First-principles data

r2SCAN + spin-orbit coupling run on BaCuS2ScTe (Cmcm, #63) finished: valence-band spin splitting = 0.00 meV, k-linear spin-splitting coefficient of the valence band = 0.00 eV Å, spin-splitting energy ΔE (CB) = 0.00 meV, conduction-band spin-splitting constant α = 0.00 eV Å
r2SCAN + spin-orbit coupling run on Rb2TaTe3 (P-1) finished: valence-band spin splitting = 0.00 meV, k-linear spin-splitting coefficient of the valence band = 0.00 eV Å, spin-splitting energy ΔE (CB) = 0.00 meV, conduction-band spin-splitting constant α = 0.00 eV Å
r2SCAN + spin-orbit coupling run on AgSbS2 (P2/c) finished: valence-band spin splitting = 0.00 meV, k-linear spin-splitting coefficient of the valence band = 0.00 eV Å, spin-splitting energy ΔE (CB) = 0.00 meV, conduction-band spin-splitting constant α = 0.00 eV Å
r2SCAN + spin-orbit coupling run on coesite (SiO2) (C2/c) finished: valence-band spin splitting = 0.00 meV, k-linear spin-splitting coefficient of the valence band = 0.00 eV Å, spin-splitting energy ΔE (CB) = 0.00 meV, conduction-band spin-splitting constant α = 0.00 eV Å
r2SCAN + spin-orbit coupling run on PaPb2S6Sc (R3, #146) finished: valence-band spin splitting = 25 meV, spin-splitting energy ΔE (CB) = 40 meV, conduction-band spin-splitting constant α = 0.24 eV Å
r2SCAN + spin-orbit coupling run on ScAlO3 (P21/m) finished: valence-band spin splitting = 0.00 meV, k-linear spin-splitting coefficient of the valence band = 0.00 eV Å, spin-splitting energy ΔE (CB) = 0.00 meV, conduction-band spin-splitting constant α = 0.00 eV Å
r2SCAN + spin-orbit coupling run on O12Sc6Te (R-3, #148) finished: valence-band spin splitting = 0.00 meV, k-linear spin-splitting coefficient of the valence band = 0.00 eV Å, spin-splitting energy ΔE (CB) = 0.00 meV, conduction-band spin-splitting constant α = 0.00 eV Å
r2SCAN + spin-orbit coupling run on KCu2P (I41/amd) finished: valence-band spin splitting = 0.00 meV, k-linear spin-splitting coefficient of the valence band = 0.00 eV Å, spin-splitting energy ΔE (CB) = 0.00 meV, conduction-band spin-splitting constant α = 0.00 eV Å
r2SCAN + spin-orbit coupling run on Na3PO4 (Pmn21) finished: valence-band spin splitting = 0.00 meV, spin-splitting energy ΔE (CB) = 0.00 meV
r2SCAN + spin-orbit coupling run on Cl4OU (I4/m, #87) finished: valence-band spin splitting = 0.00 meV, k-linear spin-splitting coefficient of the valence band = 0.00 eV Å, spin-splitting energy ΔE (CB) = 0.00 meV, conduction-band spin-splitting constant α = 0.00 eV Å
r2SCAN + spin-orbit coupling run on As2BaGe (C2/c, #15) finished: valence-band spin splitting = 0.00 meV, k-linear spin-splitting coefficient of the valence band = 0.00 eV Å, spin-splitting energy ΔE (CB) = 0.00 meV, conduction-band spin-splitting constant α = 0.00 eV Å
r2SCAN + spin-orbit coupling run on BrCl3I2Rb6 (C2/m, #12) finished: valence-band spin splitting = 0.00 meV, k-linear spin-splitting coefficient of the valence band = 0.00 eV Å, spin-splitting energy ΔE (CB) = 0.00 meV, conduction-band spin-splitting constant α = 0.00 eV Å
r2SCAN + spin-orbit coupling run on La4N2S3 (Pnnm, #58) finished: valence-band spin splitting = 0.00 meV, k-linear spin-splitting coefficient of the valence band = 0.00 eV Å, spin-splitting energy ΔE (CB) = 0.00 meV, conduction-band spin-splitting constant α = 0.00 eV Å
r2SCAN + spin-orbit coupling run on K2NiF4-type F4MgRb2 (I4/mmm, #139) finished: valence-band spin splitting = 0.00 meV, k-linear spin-splitting coefficient of the valence band = 0.00 eV Å, spin-splitting energy ΔE (CB) = 0.00 meV, conduction-band spin-splitting constant α = 0.00 eV Å
r2SCAN + spin-orbit coupling run on K2BaBr6 (P-1) finished: valence-band spin splitting = 0.00 meV, k-linear spin-splitting coefficient of the valence band = 0.00 eV Å, spin-splitting energy ΔE (CB) = 0.00 meV, conduction-band spin-splitting constant α = 0.00 eV Å
r2SCAN + spin-orbit coupling run on BaSn4Te5 (Immm, #71) finished: valence-band spin splitting = 0.00 meV, k-linear spin-splitting coefficient of the valence band = 0.00 eV Å, spin-splitting energy ΔE (CB) = 0.00 meV, conduction-band spin-splitting constant α = 0.00 eV Å
r2SCAN + spin-orbit coupling run on BiO12Pa3Rb4 (Im-3m, #229) finished: valence-band spin splitting = 0.00 meV, k-linear spin-splitting coefficient of the valence band = 0.00 eV Å, spin-splitting energy ΔE (CB) = 0.00 meV, conduction-band spin-splitting constant α = 0.00 eV Å
r2SCAN + spin-orbit coupling run on In11Sb3O24 (P1) finished: valence-band spin splitting = 1 meV, spin-splitting energy ΔE (CB) = 0.00 meV
r2SCAN + spin-orbit coupling run on As2O8ScTl3 (P-3m1, #164) finished: valence-band spin splitting = 0.00 meV, k-linear spin-splitting coefficient of the valence band = 0.00 eV Å, spin-splitting energy ΔE (CB) = 0.00 meV, conduction-band spin-splitting constant α = 0.00 eV Å
r2SCAN + spin-orbit coupling run on FeC6N6H4 (P21/c, #14) finished: valence-band spin splitting = 0.00 meV, k-linear spin-splitting coefficient of the valence band = 0.00 eV Å, spin-splitting energy ΔE (CB) = 0.00 meV, conduction-band spin-splitting constant α = 0.00 eV Å
r2SCAN + spin-orbit coupling run on AcF4Fr (P4/mmm, #123) finished: valence-band spin splitting = 0.00 meV, k-linear spin-splitting coefficient of the valence band = 0.00 eV Å, spin-splitting energy ΔE (CB) = 0.00 meV, conduction-band spin-splitting constant α = 0.00 eV Å
r2SCAN + spin-orbit coupling run on P2S6Zn2 (R-3, #148) finished: valence-band spin splitting = 0.00 meV, k-linear spin-splitting coefficient of the valence band = 0.00 eV Å, spin-splitting energy ΔE (CB) = 0.00 meV, conduction-band spin-splitting constant α = 0.00 eV Å
r2SCAN + spin-orbit coupling run on Mo2Se2Te4W (P3m1, #156) finished: valence-band spin splitting = 8 meV, spin-splitting energy ΔE (CB) = 19 meV
r2SCAN + spin-orbit coupling run on B2CaO6Si (R-3, #148) finished: valence-band spin splitting = 0.00 meV, k-linear spin-splitting coefficient of the valence band = 0.00 eV Å, spin-splitting energy ΔE (CB) = 0.00 meV, conduction-band spin-splitting constant α = 0.00 eV Å
r2SCAN + spin-orbit coupling run on ClLa2NO (C2/m, #12) finished: valence-band spin splitting = 0.00 meV, k-linear spin-splitting coefficient of the valence band = 0.00 eV Å, spin-splitting energy ΔE (CB) = 0.00 meV, conduction-band spin-splitting constant α = 0.00 eV Å
r2SCAN + spin-orbit coupling run on TlCdBrCl2 (Cmcm) finished: valence-band spin splitting = 0.00 meV, k-linear spin-splitting coefficient of the valence band = 0.00 eV Å, spin-splitting energy ΔE (CB) = 0.00 meV, conduction-band spin-splitting constant α = 0.00 eV Å
r2SCAN + spin-orbit coupling run on BiInS2Te (P21/m, #11) finished: valence-band spin splitting = 0.00 meV, k-linear spin-splitting coefficient of the valence band = 0.00 eV Å, spin-splitting energy ΔE (CB) = 0.00 meV, conduction-band spin-splitting constant α = 0.00 eV Å
r2SCAN + spin-orbit coupling run on SrCaAg2Cl6 (R3) finished: valence-band spin splitting = 0.00 meV, k-linear spin-splitting coefficient of the valence band = 0.07 eV Å, spin-splitting energy ΔE (CB) = 0.00 meV
r2SCAN + spin-orbit coupling run on Sc2Te5O13 (P-1) finished: valence-band spin splitting = 0.00 meV, k-linear spin-splitting coefficient of the valence band = 0.00 eV Å, spin-splitting energy ΔE (CB) = 0.00 meV, conduction-band spin-splitting constant α = 0.00 eV Å
r2SCAN + spin-orbit coupling run on CaCl5LiRb2 (Cmc21, #36) finished: valence-band spin splitting = 0.00 meV, spin-splitting energy ΔE (CB) = 0.00 meV
r2SCAN + spin-orbit coupling run on TlClO4 (Pnma) finished: valence-band spin splitting = 0.00 meV, k-linear spin-splitting coefficient of the valence band = 0.00 eV Å, spin-splitting energy ΔE (CB) = 0.00 meV, conduction-band spin-splitting constant α = 0.00 eV Å
r2SCAN + spin-orbit coupling run on BaGeSiS4 (P21/m) finished: valence-band spin splitting = 0.00 meV, k-linear spin-splitting coefficient of the valence band = 0.00 eV Å, spin-splitting energy ΔE (CB) = 0.00 meV, conduction-band spin-splitting constant α = 0.00 eV Å